Computed values

Q: What does HSEsol give for K2Li2TiS4 (Ccce)?
A: The net moment is 0.0 μB per atom.

Task: estimate the r²SCAN result for Rb3(SeO4)2 (No. 12) (remark: the magnetic order is undecided).
Answer: net moment 0.1 μB per atom

Q: What does r²SCAN give for LiTiRuO4 (No. 44)?
A: The net moment is 0.0 μB per atom.

Q: What does PBE give for V3Pt (Fm-3m)?
A: The net moment is 0.0 μB per atom.

Q: What does r²SCAN give for Li2ZnSn (No. 216)?
A: The net moment is 0.0 μB per atom.

Q: What does PBEsol give for Dy2ScS3 (No. 139) (remark: 4f moments left out)?
A: The net moment is 0.0 μB per atom.

Q: What does PBE give for Re2P (No. 62)?
A: The net moment is 0.0 μB per atom.

Q: What does optB86b-vdW give for β-lead(II) oxide (No. 57)?
A: The net moment is 0.0 μB per atom.

Task: estimate the r²SCAN result for U3ZrSb5 (No. 193).
Answer: net moment 0.9 μB per atom

Q: What does r2SCAN+rVV10 give for TaNCl2 (P21/m)?
A: The net moment is 0.0 μB per atom.

Task: estimate the r²SCAN result for CsCrF3 (P3121).
Answer: net moment 0.8 μB per atom

Q: What does r²SCAN give for oP10-chromium tetraboride?
A: The net moment is 0.0 μB per atom.

Q: What does HSE06 give for AgAlSe2 (silver aluminium selenide) (No. 156)?
A: The net moment is 0.0 μB per atom.

Task: estimate the r²SCAN result for Ca3Ga2P4 (No. 15).
Answer: net moment 0.0 μB per atom

Q: What does r²SCAN give for Ti2VMoC4 (No. 139)?
A: The net moment is 0.0 μB per atom.

Q: What does r2SCAN+rVV10 give for Na2PdBr5 (C2/c)?
A: The net moment is 0.0 μB per atom.

Task: estimate the r2SCAN+U+rVV10 result for W2O3F6 (No. 5).
Answer: net moment 0.0 μB per atom

Task: estimate the r2SCAN+rVV10 result for RuOCl2 (No. 71).
Answer: net moment 0.0 μB per atom

Q: What does r2SCAN+rVV10 give for Pd2GeS4 (P4/nmm)?
A: The net moment is 0.0 μB per atom.

Q: What does r²SCAN give for Na3La3SnGe2 (No. 26)?
A: The net moment is 0.0 μB per atom.

Q: What does r²SCAN give for LiFe2P2 (No. 139)?
A: The net moment is 0.3 μB per atom.

Q: What does r2SCAN+rVV10 give for PbSb2O6-type strontium metaantimonate?
A: The net moment is 0.0 μB per atom.

Q: What does r²SCAN give for Y3CuAl3Ge2 (No. 189)?
A: The net moment is 0.0 μB per atom.

Task: estimate the r²SCAN result for CaCO3 (R3m).
Answer: net moment 0.0 μB per atom

Q: What does r²SCAN give for Ba2SnP4 (No. 122)?
A: The net moment is 0.0 μB per atom.

Task: estimate the r2SCAN+rVV10 result for IrBi2 (No. 14).
Answer: net moment 0.0 μB per atom

Task: estimate the r²SCAN result for Li4SmHg3 (No. 63) (remark: 4f moments left out).
Answer: net moment 0.0 μB per atom

Q: What does r²SCAN give for LiV2F6 (No. 146) (remark: the magnetic order is undecided)?
A: The net moment is 0.6 μB per atom.

Q: What does HSE06+D3 give for AgBiSeBr2 (No. 12)?
A: The net moment is 0.0 μB per atom.

Q: What does r²SCAN give for Ni6Cd2CN (P4/mmm)?
A: The net moment is 0.0 μB per atom.

Task: estimate the PBE result for PrPt3B (P4mm) (remark: 4f moments left out).
Answer: net moment 0.0 μB per atom

Q: What does r2SCAN+D4 give for Ge2S3Br2 (P-3)?
A: The net moment is 0.0 μB per atom.